Calculated properties

[r2SCAN meta-GGA] Ni₂KCs₂F₇ (I4/mmm): net spin moment = 0.00 Bohr magnetons per atom
[vdW-DF2] Ni2Cu5 (C2/c), on the lattice of Pd2Cu5: density of states within about 0.4 eV of the Fermi energy = 0.823 states/eV per atom
[r2SCAN meta-GGA] Pd₂TeSe₃ (Pc) (remark: doubtful: it includes the strain energy of another functional's geometry): ΔE_f = -0.28 eV per atom
[r2SCAN+D3(BJ)] La2GeBr2 (P-3m1), on the lattice of La2SiBr2: elastic stiffness constant C33 = 26.30 GPa, elastic stiffness constant C44 = 10.67 GPa, ν_VRH = 0.262
[HISS] RuNb₇ (I4/mmm): density of states within about 0.2 eV of the Fermi energy = 0.672 states/eV per atom
[r2SCAN meta-GGA] CdNa₂SiSe₄ (I4̄2m): ΔE_f = -0.89 eV per atom
[rVV10] C₆H₁₂ (P2₁/c), under 1 GPa pressure (remark: doubtful): reciprocal of the direction-averaged inverse hole effective mass = 1.998 m_0
[N12] 8H-ZnS, biaxial ε_∥ = +2.4%, (112̄0) plane: calculated VBM–CBM gap = 2.15 eV [experiment: unstrained ZnS (8H, P63mc): band gap 3.83 eV]
[N12] TaLaMg₂O₆ (R3̄) (remark: doubtful): electron effective mass = 3.02 m_0
[GGA-PBEsol] Zr₂N₂Te (Immm), biaxial ε_∥ = +1%, (001) plane (remark: doubtful: the gap is so narrow that the bands may be inverted): reciprocal of the direction-averaged inverse hole effective mass = 0.686 m_0
[HSE06 hybrid DFT] Al₃Ga₃Sb₂PAs₃ (Cm), -3% strain applied along the [100] axis: mean atomic volume = 23.9 Å³/atom
[rev-vdW-DF2] HNiSe2 (Pmn21): R(589 nm) = 48.53 %, refractive index at 589 nm = 2.043, imaginary part of the refractive index at 589 nm = 2.572, refractive index at 193 nm = 1.866, imaginary part of the refractive index at 193 nm = 0.971
[vdW-DF2] NbTl₂O₃F (I4mm): mean atomic volume = 18.4 Å³/atom
[GGA-PBEsol] WBaPO₆ (P312): ΔE_f = -2.37 eV per atom
[GGA-PBEsol] InScO₃ (P2/m) (remark: doubtful): reciprocal of the direction-averaged inverse hole effective mass = 2.268 m_0
[vdW-DF3-opt1] NbWTa₂Se₈ (P6̄m2): density of states within about 0.4 eV of the Fermi energy = 0.555 states/eV per atom
[GGA-PBEsol] Sc₅Sb₄O (Immm) (remark: doubtful: it relaxed to a cell whose proportions differ from the given one's by over 8%): mean atomic volume = 21.5 Å³/atom
[LAK] MgLa2O4 (Cmce) (remark: doubtful): reciprocal of the direction-averaged inverse hole effective mass = 1.825 m_0
[SCAN] GaAlN₂ (P3m1), +2.4% strain applied along the [0001] axis: mean atomic volume = 11.2 Å³/atom
[DFT-LDA] WTiMo2Te8 (Imm2) (remark: doubtful: it includes the strain energy of another functional's geometry): ΔE_f = -0.26 eV per atom
[GGA-PBEsol] V₄BaO₆ (P4/mmm) (remark: doubtful): R(589 nm) = 49.44 %, imaginary part of the refractive index at 589 nm = 2.709
[r2SCAN meta-GGA] Pb2Cd3SeTe4 (I4mm), at 6 GPa: a = 4.277 Å, lattice parameter c = 29.64 Å, D_calc = 8.213 g/cm³, mean NN distance = 2.889 Å, distance from tellurium to the closest atom in its first coordination shell = 2.817 Å, maximum first-shell Te–neighbour separation r_max = 3.128 Å
[DFT-LDA] PbCd₂SiAs₄ (I4̄2m): density of states within about 0.2 eV of the Fermi energy = 0.217 states/eV per atom
[PBEsol+DMFT] Rb2MgMnF6 (P4/mmm) (remark: not the ground state): highest long-lived on-site d-electron moment in the paramagnetic (PM) phase = 4.918 μB, highest instantaneous on-site magnetic moment of the d electrons = 4.926 μB
[r2SCAN meta-GGA] monoclinic Cu₂GeS₃ (Cc), -3% (100) biaxial strain, out-of-plane dimension fixed: electron effective mass = 0.17 m_0
[GGA-PBEsol] Al₄GaN₅ (I4̄), +2% strain applied along the [110] axis: lattice parameter c = 4.358 Å, D_calc = 3.830 g/cm³, mean NN distance = 1.901 Å, distance from gallium to the closest atom in its first coordination shell = 1.955 Å, maximum first-shell Ga–neighbour separation r_max = 1.961 Å, mean ε_trans = -0.586 %
[DFT-LDA] GaScN₂ (P3̄m1): electron effective mass = 0.30 m_0
[GW (G0W0@r2SCAN)] SnPb₄Se₂Te₃ (R3̄m), +2.25% (0001) biaxial strain, out-of-plane dimension fixed: calculated minimum vertical band gap = 0.787 eV
[rev-vdW-DF2] Ga₂Se₂S (R3m) (remark: doubtful: the cells may differ in a second way, such as a distortion that only some of them made, so their differences needn't come from the stated change): ΔE_f = -0.55 eV per atom
[HSE06 hybrid DFT] Zn3STe2 (C222), -0.75% biaxial strain in the (001) plane: maximum first-shell S–neighbour separation r_max = 2.456 Å, strain perpendicular to the (001) plane = 0.583 %
[GGA-PBEsol] Y3FeGa5 (P-62m): lowest optical phonon frequency at Γ (imaginary shown as negative) = 97.52 1/cm
[SevenNet-0 (machine-learned potential)] Hf₂TiLiO₆ (I4/m): lowest optical phonon frequency at Γ (imaginary shown as negative) = -301.7 1/cm